Computed values

r2SCAN run on Ta5C3Si2 [C2/m], external pressure of 3 GPa finished: density of states within about 0.2 eV of the Fermi energy = 0.375 states/eV per atom
PBE run on TiHf2O6 [I4/mmm], external pressure of 4 GPa (remark: doubtful) finished: hole conductivity effective mass (directional harmonic mean) = 0.670 mₑ